Computed values

Sr2Sc2O5 in P4/mmm, on the lattice of Ba2Sc2O5 | HSE06 | calculated minimum vertical band gap: 3.378 eV
GaInPSb in Pmm2, No. 25, +3% [100] uniaxial strain | HSE06 | calculated minimum vertical band gap: 0.627 eV | energy relative to the unstrained structure: 6.284 meV atom⁻¹ | σ_uniaxial (tensile > 0): 2.442 GPa